DFT results

monoclinic ZrO2 [P21/c], C on Zr's site, neutral, C relaxed off the site, like an interstitial beside a vacancy, 1e20 defects/cm³, averaged over directions / PBEsol (partly with r2SCAN force constants) + T-matrix and Boltzmann transport (remark: the same calculation in r2SCAN missed its lab check; the host's anharmonic force constants fit less well than usual) / reduction of the lattice thermal conductivity at 300 K 24 % / added thermal resistivity at 300 K 30 m K/kW
polar orthorhombic (Pca21) ZrO2 with La on 12.5% of the cation sites and compensating vacancies on 3.12% of the O sites, (001) film at +2% biaxial strain, one quasi-random Zr28La4O62 cell, single domain, axis 1 the long one and 3 along the polarization as counted from fluorite / r2SCAN+rVV10 (remark: not checked against measurements; the polar phase is strongly distorted) / piezoelectric constant d33,f of a clamped film (along its normal) -1.76 pm/V
CH3CH2CH2CH3 adsorbed on the Rh(211) surface / optB88-vdW//rev-vdW-DF2 (remark: the same calculation in rev-vdW-DF2 missed its lab check) / adsorption energy (negative if bound) -0.76 eV / formation energy (against CH4(g) and H2(g)) 1.20 eV
surface step CHCCH* + O* → CHCC* + OH* on the (111) face of molybdenum / RPBE//rev-vdW-DF2 (remark: not checked against measurements) / reaction energy (each species adsorbed separately) 0.19 eV
gaseous CoCp(CO)⁺, quartet, cation of: carbonyl(cyclopentadienyl)cobalt / PBE0-D3(BJ)//ωB97X-D3(BJ) (remark: the doublet is spin-contaminated, so the true gap may differ much; a ground state's spin is unsure) / electronic energy of the doublet relative to the quartet 0.21 eV
OH-terminated amorphous InGaZnO4 (6.9 OH nm⁻²), C atom (in C4H10Al; bonded to 2 H, C and Al; C-C 1.53 Å, C-Al 1.97 Å) of reacted AlEt3 (split into C4H10Al (on O) and C2H5 (on Ga)), adsorbate coverage of 0.86 per nm² / r2SCAN ΔSCF on r2SCAN+rVV10 geometries (remark: its lab check passed, but had no case like this; one small patch, and a learned potential made the glass; the surface is metastable, as it has a lower form; other products may be lower) / core-level C 1s binding energy (from the vacuum level of the adsorbate-free surface, calibrated to one measured line) 288.33 eV
Hf in place of one Ti atom in the top plane of the Ti(0001) surface / rev-vdW-DF2 (remark: magnetic, but relaxed without spin) / height of Hf above the clean surface's top atoms 0.33 Å / displacement of Hf from the lattice site 0.33 Å / distance from Hf to the nearest Ti 2.94 Å / Bader charge of Hf -0.35 e / largest displacement of a host atom 0.06 Å
C14 MoBe2 [P6_3/mmc], geometry optimized at the r²SCAN level / r2SCAN + Boltzmann transport with a constant mean free path (remark: this method missed its lab check; the mean Hall coefficient's sign depends on the scattering that is assumed) / ordinary weak-field Hall coefficient at 295 K (negative if electron-like) (field along a) 0.968 ×10⁻¹⁰ m³/C / ordinary weak-field Hall coefficient at 295 K (negative if electron-like) (field along c) 4.50 ×10⁻¹⁰ m³/C / ordinary weak-field Hall coefficient at 295 K (negative if electron-like) (averaged over directions) 2.15 ×10⁻¹⁰ m³/C
gas-phase reaction Co(acac)3 + H2 → CoH(acac)2 + Hacac, acac: acetylacetonato / PBE0-D3(BJ) (remark: not checked against measurements; oxidative addition wasn't searched) / activation enthalpy at 298 K (one step, from separated reactants) 163.8 kJ/mol / activation entropy at 298 K and 1 bar (one step, from separated reactants) -80 J/(mol K)
the reaction Co(CH3CH(CH3)NCHCNCH(CH3)CH3)* → Co* + CH3CH(CH3)NCHCNCH(CH3)CH3* on Co/Si-terminated CoSi(100) / harmonic transition-state theory on RPBE//rev-vdW-DF2 / log10 of the forward rate constant in s⁻¹ (200 °C) 3.7 / log10 of the forward rate constant in s⁻¹ (300 °C) 5.4 / log10 of the forward rate constant in s⁻¹ (400 °C) 6.6 / log10 of the backward rate constant in s⁻¹ (300 °C, per site at unit coverages) 8.4
the gas-phase ligand exchange BCl3 + AlH(CH3)2 → BHCl2 + Al(CH3)2Cl / ωB97M-V//ωB97X-D3(BJ) (remark: not checked against measurements) / reaction enthalpy at 298 K -98.9 kJ/mol / Gibbs energy of reaction at 100 °C and 1 bar -102.7 kJ/mol / Gibbs energy of reaction at 200 °C and 1 bar -103.5 kJ/mol / Gibbs energy of reaction at 300 °C and 1 bar -104.3 kJ/mol / Gibbs energy of reaction at 400 °C and 1 bar -105.0 kJ/mol
bare tungsten(110), reaction Mo(cht)(CO)3 → Mo(cht)(CO)2* + CO* (Mo(cht)(CO)3 = tricarbonyl(cycloheptatriene)molybdenum), cell footprint 1.13 nm² / r2SCAN+rVV10 / lower bound on the transition state's imaginary frequency 85 cm-1
gas-phase reaction CoCl(CO)4 → Co(CO)4 + Cl / a collision-limit estimate on CCSD(T)//PBE0-D3(BJ) (remark: not checked against measurements; a ground state's spin is unsure; a large T1 diagnostic) / log10 of an upper bound on the high-pressure rate constant in s⁻¹ (200 °C) -10.0 / log10 of an upper bound on the high-pressure rate constant in s⁻¹ (300 °C) -5.2 / log10 of an upper bound on the high-pressure rate constant in s⁻¹ (400 °C) -1.9
CoCp2 adsorbed on hydroxylated monoclinic HfO2(-111), with 2.3 terminal OH, 2.3 bridging OH and 2.3 H2O per nm², adsorbed without dissociation, 0.76/nm² / rev-vdW-DF2//r2SCAN+rVV10 (remark: not checked against measurements) / adsorption energy (negative if bound) -0.66 eV
W(CH3)_ads → W_ads + CH3_ads step on Si-terminated WSi2(112) with the tetragonal structure / rev-vdW-DF2 (remark: this method missed its lab check; the saddle has no imaginary mode on a rigid slab; an earlier saddle may be higher) / activation barrier from the adsorbed reactant 0.36 eV
α-SnO [P4/nmm], Br on O's site / DD-RSH-CAM (remark: this method missed its lab check) / highest stable charge 1 e / lowest stable charge 0.00 e
MeSH adsorbed on bare RuAl(110), coverage 1.00 per nm², intact / vdW-DF2 (remark: the same calculation in r2SCAN+rVV10 missed its lab check; at best metastable, as a reacted form is lower in r2SCAN+rVV10) / adsorption energy (negative if bound) -0.71 eV
gas-phase dissociative electron attachment e⁻ + SiMe2(SiH3) → SiMe2 + SiH3⁻ / PBE0-D3(BJ)//ωB97X-D3(BJ) (remark: not checked against measurements) / thermochemical threshold energy at 0 K 1.14 eV
Ir2P [Fm-3m], r2SCAN structure / PBEsol + Boltzmann transport with a constant mean free path (remark: the same calculation in r2SCAN missed its lab check; the lattice has imaginary phonons at 295 K in one or more functionals) / apparent carrier density from the size of the mean Hall coefficient at 295 K 2.73 ×10²² cm⁻³ / Hall mobility at 295 K per nm of mean free path 2.49 cm²/(V s)
reaction W(OH)4(g) + e⁻ → W(OH)3⁺(g) + OH(g) + 2e⁻ / r2SCAN-D4//ωB97X-D3(BJ) (remark: not checked against measurements) / thermochemical threshold energy at 0 K 10.82 eV
reaction CoF2(NH2)(g) + e⁻ → CoF2⁺(g) + NH2(g) + 2e⁻ / CCSD(T)//ωB97X-D3(BJ) (remark: not checked against measurements) / thermochemical threshold energy at 0 K 12.88 eV
a free-standing (001) film of 6 cation layers cut from β (C2/m) Ga2O3, indexed on a 12.2 × 3.0 × 5.8 Å cell, 2×1 cell, with 5 H2O taken up on each face per 37 Å² cell / one-shot HSE06 on r2SCAN+rVV10 orbitals and geometries (remark: not checked against measurements; some molecules are loosely bound and turn easily; sensitive to the arrangement of H) / change in ionisation energy from the bare film (from the bulk band edge, mean of both faces) -1.44 eV
low quartz (silica), vanadium incorporated on the Si sublattice, charge -1, spin 1, about C2 symmetry, nucleus: Si with 4 O at 1.61 to 1.62 Å, 4.39 Å from the atom with the most spin, mean of 2 alike / DD-PBE0 on HSE06 geometries (remark: the isotropic part lacks core polarization) / isotropic ²⁹Si hyperfine coupling a -0.12 MHz / axial ²⁹Si hyperfine coupling b (A∥ = a + 2b) -0.18 MHz
interstitial H in amorphous In-Ga-Zn oxide (In:Ga:Zn = 2:2:1), 168-atom sample no. 5 / DD-PBE0 + transition-state theory with r2SCAN prefactors (remark: a learned potential made the glass; the activation energy is too high, to judge by measurements) / log10 of the defect's diffusivity in cm²/s (charge +1, at 100 °C) -18.6 / log10 of the defect's diffusivity in cm²/s (charge +1, at 200 °C) -14.8 / log10 of the defect's diffusivity in cm²/s (charge +1, at 300 °C) -12.3 / log10 of the defect's diffusivity in cm²/s (charge +1, at 400 °C) -10.6
isolated system of one neutral aluminum atom and one neutral technetium atom, lowest-energy state found, with respect to the isolated atoms / scalar-relativistic Hartree-Fock (remark: not checked against measurements) / interaction energy (1.8 Å apart) 3.755 eV / interaction energy (2 Å apart) 1.494 eV / interaction energy (2.2 Å apart) 0.477 eV
gaseous GaCl3(CO), name: carbonyltrichlorogallium / r2SCAN-D4//ωB97X-D3(BJ) (remark: not checked against measurements) / vertical ionization energy 10.75 eV / adiabatic ionization energy 10.54 eV / vertical electron affinity 0.44 eV / adiabatic electron affinity 2.13 eV / anion vertical detachment energy 3.17 eV
amorphous indium-zinc oxide (1:1 In:Zn), O atom (bonded to 2 In and 2 Zn; 2.90 Å from the defect) at an O vacancy holding two H (charge +2; as one H on metal and a hydroxyl; the missing O was bonded to 3 In and 1 Zn; nearest metals Zn at 1.9 Å, In at 2.2 Å, In at 2.2 Å, In at 2.7 Å and Zn at 3.3 Å) / HSE06 on r2SCAN geometries (remark: such values missed their lab check; a learned potential made the glass; the structure isn't a minimum in HSE06; the sign means little, as η is near 1) / quadrupole coupling C_Q of ¹⁷O 1.22 MHz
dissociation of CoO(OH) into Co(OH) and O in the gas phase / ωB97M-V//ωB97X-D3(BJ) (remark: not checked against measurements; unsure, as CCSD(T) disagrees; spin-contaminated) / bond dissociation energy at 0 K 4.11 eV
monoclinic (P21/c) Hf0.5Zr0.5O2 with N on 9.38% of the anion sites and compensating vacancies on 4.69% of the O sites, stress-free, one quasi-random Hf16Zr16O55N6 cell / HSE06 on r2SCAN+rVV10 geometries (remark: not checked against measurements; a more distorted form of the stress-free polar phase is lower) / highest filled level relative to the polar Pca21 phase's (aligned at the anions) -0.03 eV / lowest empty level relative to the polar Pca21 phase's (aligned at the anions) 0.20 eV
wurtzite Al0.75Sc0.25N doped with Zr (12.5% of cation sites), charge-compensated by cation vacancies (4.17% of cation sites), unstressed single-domain crystal, disorder represented by a single Al28Sc12Zr6N48 quasirandom cell / r²SCAN (remark: not checked against measurements) / piezoelectric constant e33 2.88 C/m² / piezoelectric constant e31 -0.59 C/m² / piezoelectric constant e15 -0.17 C/m² / piezoelectric constant e31,f of a clamped film -2.35 C/m²
Ga substituting for one Al atom at a depth of 4.3 Å in Al/Rh-terminated RhAl(110) / r2SCAN+rVV10 on rescaled rev-vdW-DF2 geometries (remark: the same calculation in rev-vdW-DF2 missed its lab check on pure metals) / substitution energy (Ga taken from gaseous GaH3 minus 3/2 H2, Al returned to solid Al) -0.71 eV
single Ag atom on freestanding 1T-SnS2 monolayer with one S vacancy in the top S layer, at the saddle point for penetration through the sheet / r2SCAN+rVV10 / deformation energy of the sheet 1.51 eV